Calculated properties

BaMg2O3 [Immm], at 8 GPa by PET-MAD-S 1.6 (machine-learned potential) -> average volume per atom 12.4 Å³ per atom
Pb4SnS3TeSe [Imm2] by PBEsol -> calculated bandgap 0.00 eV
Ti3N4 (titanium(IV) nitride) [C2/m] by GLLB-SC -> hole conductivity effective mass (directional harmonic mean) 0.756 mₑ
ScSiTe3 [P-31m] by rVV10 -> frequency of the lowest Γ-point optical mode (negative values denote imaginary frequencies) 54.12 1/cm